Within BEEF-vdW, LaPtGa (space group Pnma) is found to have an enthalpy of formation of -1.03 eV/atom. Within r2SCAN, Li2SO4 (space group Cmcm) is found to have an enthalpy of formation of -2.01 eV/atom. Measurements on Li2SO4 (β, P21/c) find a formation enthalpy of -343.33 kcal/mol. NbMo₂Re (space group Immm) was studied in r2SCAN+rVV10, where its enthalpy of formation equals -0.12 eV/atom. Within r2SCAN+rVV10, BaRhIrSb₂ (space group I4̄m2) is found to have an enthalpy of formation of -0.66 eV/atom.